Computed values

According to PET-MAD, the monoclinic La6Nd4Ir23(201) surface (C2/m) has an E_ads(N2, molecular) (MLIP energies and geometries) of -1.17 eV.